Calculated properties

Crystal  Space group  System  Functional  Remark  Result
LiAuP2  C2/m  -  DFT (r2SCAN)  -  ΔHf -0.40 eV atom⁻¹
Cd5S2SeTe2  Cm  -  DFT (LDA)  doubtful: the gap is so narrow that the bands may be inverted  me* 0.04 m0
V2Ru3  I4/mmm  Zr(V) center, on 1 of 10 sublattice sites  hybrid DFT (HSE06)  -  DOS within ~0.4 eV of EF 0.435 states/eV per atom
Hf3Sn2S5Se5  P3m1  S(Sn)^0 center (site 2 of 2), 45 atoms per supercell, pure elements as reference  r2SCAN+rVV10  -  formation enthalpy 2.70 eV
Ta2Rh2GaAl  Amm2  -  hybrid DFT (HSE06)  -  volume 15.1 Å³/atom
PrAlH6  R-3m  -  DFT (r2SCAN)  -  maximum local spin moment 1.829 μ_B
CaO3 (010)  Aea2  9.1 Å thick film  DFT-PBEsol  -  electron affinity 2.42 eV
Ca2HfZrSb4  P2/m  Hf(Zr)^0 center, 32 atoms per supercell  DFT (r2SCAN)  -  mean outward NN displacement Δr around the defect -0.020 Å; greatest distance moved by any host atom 0.021 Å
SrRh2Ga2  I4/mmm  -  DFT (r2SCAN)  -  DOS within ~0.4 eV of EF 0.313 states/eV per atom
V3C (110)  Cmcm  8.4 Å thick film  optB88-vdW  doubtful: it includes the strain energy of another functional's geometry  specific surface energy 3.55 J/m²
In7GaSe7S  Pm  neutral Se vacancy (site 2 of 7), 32-atom cell, from the pure elements  MACE-MPA-0+D3(BJ) (machine-learned potential)  -  formation enthalpy 2.27 eV
LaO2  P-1  -  DFT (r2SCAN)  -  DOS within ~0.4 eV of EF 0.744 states/eV per atom
Pt7ZnSi2  I4/mmm  (100) surface, 3.9 Å film  DFT-PBEsol  -  specific surface energy 1.97 J/m²
TaSn2Se6  -  two-dimensional crystal  DFT-PBEsol  -  DOS within ~0.4 eV of EF 0.267 states/eV per atom
orthorhombic zinc germanium dinitride (010)  Pna21  9.6 Å thick film  SevenNet-l3i5+D3(BJ) (machine-learned potential)  -  specific surface energy 2.11 J/m²
Ba3Mg3Cu2Au  P-6  -  PET-OMAD-S (machine-learned potential)  -  ΔHf -0.15 eV atom⁻¹
LiNbO3-type MgTiO3  R3c  (11-20) surface, 5.1 Å film  rigid-ion Morse (force field)  -  specific surface energy 1.69 J/m²
Sc2CoGa  Fm-3m  (110) surface, 9.0 Å film  SOGGA  not the ground state  magnetic moment per atom 0.00 μB/atom
thortveitite-type Sc2Ge2O7  C2/m  (110) surface, 10.3 Å film  DFT-PBEsol  -  electron affinity 3.32 eV
BaSi2 (barium silicide)  C2/m  (010) surface plane, 10.4 Å thick film  PET-MAD-S 1.6 (machine-learned potential)  -  specific surface energy 0.70 J/m²
Zr3GeO8  Fmm2  Br(O) center (4-fold site), on 1 of 16 sublattice sites  MACE-MPA-0 (machine-learned potential)  -  substitutional energy 4.42 eV
In3GaP3Sb (010)  Amm2  8.4 Å thick film  hybrid DFT (HSE06)  -  VBM depth below vacuum 4.89 eV
Pd3AuP8  R-3  neutral B interstitial, 24-atom cell  DFT (r2SCAN)  -  greatest distance moved by any host atom 0.196 Å
Mg2AgPd3Al4  P1  -  MACE-MPA-0 (machine-learned potential)  -  arithmetic mean of the Voigt and Reuss shear moduli 27.85 GPa; modulus of elasticity (Hill average) 74.65 GPa; highest Γ-point phonon frequency of the simulation cell 355.1 1/cm; Poisson's ratio (Hill) 0.340; longitudinal acoustic velocity (polycrystalline average) 4.456 km/s; speed of sound (shear waves, polycrystal) 2.194 km/s